First-principles data

formula  space group  case  method  remark  result
wurtzite GaN with 33.3% Sc on the cation sublattice  -  (0001) epitaxial film, -1% biaxial strain, alloy modeled by one Ga$_{32}$Sc$_{16}$N$_{48}$ SQS, polarization reversal of 48 formula units along the lowest path found without constraints  HSE06 on r2SCAN+rVV10 geometries  not checked against measurements  polarization reversal barrier 82.2 meV per formula unit
rock-salt MgO with 2 Be for Mg in 16 formula units  -  one quasi-random cell, stress-free, space group Cm, pseudocubic axes a ≤ b ≤ c, single domain at 0 K and fixed strain  LDA  not checked against measurements; r2SCAN+rVV10 misses the rise in permittivity seen in real (Be,Mg)O films  dielectric constant along c between fields of ±1 MV/cm 10.4; field-induced polarization at 1 MV/cm along c (stiffer field polarity) 0.83 μC/cm²; energy storage density at 1 MV/cm in the stiffer direction along the c axis 0.41 J/cm³; field-induced polarization at 1 MV/cm along c (softer field polarity) 0.83 μC/cm²; energy stored per unit volume at 1 MV/cm with the field along c in the more easily polarised sense 0.42 J/cm³
peroxide-type STH defect (q = +2) in a-InGaZnO (In/Ga/Zn = 2/1/1)  -  localized within a few Å of an O site at the valence band maximum, originally coordinated by Zn, Ga and In at 1.90, 1.97 and 2.05 Å, respectively  DD-PBE0  a learned potential made the glass; not checked against measurements, and a related check on crystals missed; one site in one model  E$_{c}$ − ε(2+/0) 1.87 eV; ε(2+/0) − E$_{v}$ 1.37 eV
non-crystalline In–Ga–Zn oxide with [In]:[Ga]:[Zn] = 5:1:3  -  In atom (bonded to 4 O and 1 H; to 5 O without the defect; 1.96 Å from the defect) at an O vacancy holding two H (charge +2; as one H on metal and a hydroxyl; the missing O was bonded to 3 In and 1 Zn; nearest metals In at 2.1 Å, In at 2.1 Å, In at 2.6 Å, Zn at 2.7 Å and In at 3.6 Å)  r2SCAN  such values missed their lab check, which had only other elements; a learned potential made the glass; includes a lasting rearrangement of the glass  C_Q(¹¹⁵In) -410 MHz; asymmetry parameter of the nuclear quadrupole interaction 0.58
polar orthorhombic (Pca21) Hf$_{0.5}$Zr$_{0.5}$O$_{2}$ with Pb on 9.38% of the cation sites and compensating vacancies on 4.69% of the O sites  -  fully relaxed, single Zr$_{15}$Hf$_{14}$Pb$_{3}$O$_{61}$ SQS  r2SCAN  not checked against measurements  Hill-averaged bulk modulus 160 GPa; G$_{H}$ 85 GPa
the gas-phase silylation Rh(EtCp)(chd) + SiH4 → Rh(SiH3)(chd) + EtCpH  -  EtCpH: 1-ethylcyclopentadiene, chd: 1,3-cyclohexadiene  ωB97X-D3(BJ)  -  entropy change of the reaction at 298 K and 1 bar 69.6 J/(mol K); ΣZPE(products) − ΣZPE(reactants) 3.1 kJ/mol
cluster of 2 Mn atoms on W(110)  -  lowest-lying isomer found, unreacted with the support  PBEsol  the same calculation in r2SCAN+rVV10 missed its lab check  energy released per atom when isolated adatoms aggregate into the cluster (positive if exothermic) 0.17 eV; ΔE for detaching one adatom to infinite separation on the surface 0.33 eV; binding energy per atom relative to free atoms (positive = bound) 4.07 eV
scandium and tantalum co-doped tetragonal-phase HfO$_{2}$ (P42/nmc), at 6.25% and 6.25% of cation sites, respectively  -  fully relaxed, single Hf$_{28}$Sc$_{2}$Ta$_{2}$O$_{64}$ SQS  r2SCAN+rVV10  this method missed its lab check  energy difference from the polar Pca2_1 phase, E − E(Pca2_1) 76.5 meV per formula unit
gaseous PbS2  -  name: lead disulfide  ωB97M-V//ωB97X-D3(BJ)  -  energy of the relaxed cation relative to the cation at the neutral geometry -0.11 eV; ΔE for anion relaxation from the neutral equilibrium structure -1.31 eV
3C-SiC  F-43m  Ni on Si's site, charge -1, 3 unpaired electrons, no free-carrier scattering, 1e20 defects/cm³  HSE06 (partly with r2SCAN force constants) + T-matrix and Boltzmann transport  the same calculation in r2SCAN missed its lab check on dopants that give free carriers; the defect's scattering is probably a little low; leaves out scattering by the defect's spin or reorientation; may not be converged in the phonon mesh; from a small supercell, whose images affect the defect strongly  phononic thermal conductivity k$_{ph}$ at 200 K 405 W/m·K; phononic thermal conductivity k$_{ph}$ at 400 K 205 W/m·K; phononic thermal conductivity k$_{ph}$ at 600 K 143 W/m·K
β-silicon nitride  P6$_{3}$/m  antimony dopant on a nitrogen site, charge -1, spin 1/2, on the N site with 3 Si at a mean 1.74 Å, about Cs symmetry, nucleus: N with 3 Si at 1.71 to 1.73 Å, 4.51 Å from the atom with the most spin, mean of 2 alike  r2SCAN on HSE06 geometries  this charge is never the stable one  ¹⁴N nuclear quadrupole coupling constant -2.02 MHz; Voronoi atomic spin population ρ 0.008 electrons
vapor-phase elimination of atomic Cl from FeOCl$_{2}$ to give FeOCl  -  -  PBE0-D3(BJ)//ωB97X-D3(BJ)  not checked against measurements; the double hybrid and the other functionals disagree; a ground state's spin is unsure  0 K bond dissociation energy 2.32 eV
anatase-phase TiO$_{2}$ in which 4 Sc and 4 Sb replace Ti atoms in a cell of 8 formula units  -  minimum-energy configuration among those examined, no residual stress, sp. gr. I$\bar{4}$m2, anatase parent-cell axes (a ≤ b)  LDA  the same calculation in r2SCAN+rVV10 missed its lab check  soft-mode wavenumber along a 277 cm⁻¹; frequency of the soft mode polarized along b 277 cm⁻¹; soft-mode frequency along the c axis 421 cm⁻¹; soft-mode fraction of the ionic dielectric constant along a 0.37; soft-mode fraction of the ionic dielectric constant along b 0.37; fractional soft-mode contribution to ε$_{ion}$ along c 0.75
SiO2 on Si(001) (model 2)  -  Si dangling bond (backed by three Si, a model of the Pb1 centre) near the interface, 1.1 Å into the Si from interface 2, total charge 0, reaction: Si• + H2 → Si-H + H  r2SCAN+rVV10  one path at one site in one model; the released atom ends up bonded, not free; the same calculation in HSE06 missed its lab check  initial-state energy relative to the isolated neutral dangling bond and gas-phase H$_{2}$ 0.06 eV; transition-state energy relative to the isolated neutral dangling bond and gas-phase H$_{2}$ 1.04 eV; final-state energy on the reaction path, measured from the unreacted neutral dangling bond and isolated H$_{2}$ 0.45 eV; ΔE(∞), reactants and products each at infinite separation 1.32 eV
wurtzite GaN with 4.17% B on the cation sublattice  -  (0001)-oriented film at -3% biaxial strain, single Ga$_{46}$B$_{2}$N$_{48}$ special quasirandom structure, monodomain  r2SCAN  the same calculation in r2SCAN+rVV10 missed its lab check  d$_{33}$,eff of a clamped film along the film normal 0.69 pm/V
Sc-doped zinc-blende AlN (12.5% of cations replaced)  -  fully relaxed, single Al$_{42}$Sc$_{6}$N$_{48}$ SQS  r2SCAN+rVV10  not checked against measurements  energy relative to the wurtzite phase 67.2 meV per formula unit